Calculated properties

crystal	space group	case	method	remark	vertical emission energy for radiative electron capture at charge state +2 [eV]	vertical defect-to-conduction-band transition energy, initial charge +1 [eV]
monoclinic HfO$_2$	P2$_1$/c, #14	substitutional S impurity at the O site ($\mathrm{S_{O}}$), 3-fold Hf-coordinated O site, mean distance 2.08 Å, total magnetic moment 0 μB for q = +2 and 1 μB for q = +1	HISS	it has rearranged away from the named sites; a lower electronic state was found; one charge is never the lowest (negative U); such values missed their lab check	1.03	6.16